formula & symmetry & case & functional & remark & γ$_{surf}$ [J m-2] & observed \\
\hline
Sr2HfTiO6 & I4/m & (100) surface, 8.3 Å film & MACE-MPA-0 (machine-learned potential) & - & 1.07 & - \\
trigonal In$_{2}$AlSb$_{3}$ & P3m1, #156 & (11$\bar{2}$0) face, 6.7 Å film & PET-MAD-S 1.6 (machine-learned potential) & - & 0.53 & - \\
galena (lead sulphide) & Fm$\bar{3}$m, #225 & (001) face, 17.7 Å film & revPBE & doubtful: it includes the strain energy of another functional's geometry & 0.06 & - \\
tetragonal ordered Ba$_{0.5}$Sr$_{0.5}$O & P4/mmm, #123 & (110) face, 5.4 Å film & PBE+D4 & doubtful: it includes the strain energy of another functional's geometry & 0.44 & - \\
monoclinic Pt$_{4}$Pd & C2/m, #12 & (100) face, 8.0 Å film & PET-MAD-S 1.6 (machine-learned potential) & - & 1.91 & - \\
zincblende gallium monoarsenide & F$\bar{4}$3m, #216 & (110) face, 8.0 Å film & rev-vdW-DF2 & doubtful: it includes the strain energy of another functional's geometry & 0.73 & surface energy 0.86 J/m² (zinc-blende, (110) face) \\
tetragonal RuNiSi$_{4}$ & P4/mmm, #123 & (101) face, 6.3 Å film & MACE-MPA-0 (machine-learned potential) & - & 1.12 & - \\
tetragonal ordered RbBr$_{0.5}$I$_{0.5}$ & P4/mmm, #123 & (110) face, 14.2 Å film & DFT (PBEsol) & - & 0.08 & - \\
fcc nickel & - & (001) face, 3.5 Å film & vdW-DF-cx & doubtful: it includes the strain energy of another functional's geometry & 2.67 & Ni (Fm-3m): mean surface energy 2.28 J/m² (crystal-vapor) \\
monoclinic Ge$_{2}$BiSbTe$_{5}$ & Cm, #8 & (010) face, 6.1 Å film & r2SCAN meta-GGA & doubtful: it includes the strain energy of another functional's geometry & 0.11 & - \\
trigonal Ga$_{3}$PAsSb & P3m1, #156 & (11$\bar{2}$0) face, 6.0 Å film & DFT-LDA & - & 0.75 & - \\
orthorhombic ordered Hf$_{0.5}$Zr$_{0.5}$O$_{2}$ & Cmmm, #65 & (100) face, 3.4 Å film & r2SCAN meta-GGA & - & 2.26 & - \\
η-AuSn$_{4}$ & Ccce, #68 & (001) face, 9.8 Å film & PET-MAD-S 1.6 (machine-learned potential) & - & 0.44 & - \\
orthorhombic ordered In$_{0.4}$Al$_{0.6}$P & Imm2, #44 & (100) face, 4.0 Å film & DFT (PBE) & doubtful: it includes the strain energy of another functional's geometry & 0.64 & - \\
orthorhombic Si$_{2}$CGe & Pmn2$_{1}$, #31 & (100) face, 10.1 Å film & DFT (PBEsol) & - & 1.07 & - \\
θ-aluminium oxide & C2/m, #12 & (001) face, 11.0 Å film & DFT (PBE) & - & 1.40 & Al2O3 (phase not stated): mean surface energy 0.905 J/m² (face) \\
ZnAs & Pbca & (010) surface, 11.0 Å film & PW91 & doubtful: it includes the strain energy of another functional's geometry & 0.47 & - \\
rhombohedral ordered Sc$_{0.5}$Al$_{0.5}$N & R$\bar{3}$m, #166 & (10$\bar{1}$0) face, 3.5 Å film & DFT (PBE) & doubtful: it includes the strain energy of another functional's geometry & 2.27 & - \\
Na2S & Pnma & (010) surface, 6.5 Å film & DFT-LDA & doubtful: it includes the strain energy of another functional's geometry & 0.57 & - \\
trigonal ordered Sn$_{0.25}$Si$_{0.75}$C & P3m1, #156 & (11$\bar{2}$0) face, 4.8 Å film & DFT (PBEsol) & - & 2.44 & - \\
Sc2InN3 & Immm & (010) surface, 9.2 Å film & r2SCAN meta-GGA & - & 1.17 & - \\
rutile TiO2 & P42/mnm & (100) surface, 13.8 Å film & MACE-MPA-0+D3(BJ) (machine-learned potential) & - & 1.03 & TiO2 (rutile, P42/mnm): mean surface energy 2.2 J/m² (calorimetry) \\
RhAl3 & P4/mmm & (110) surface, 8.0 Å film & MACE-MPA-0 (machine-learned potential) & - & 1.27 & - \\
rock-salt InAs & Fm-3m & (001) surface, 16.9 Å film & rSCAN & doubtful: it includes the strain energy of another functional's geometry & 0.39 & InAs (F-43m): surface energy 0.43 J/m² (single crystal, (110) face, indentation) \\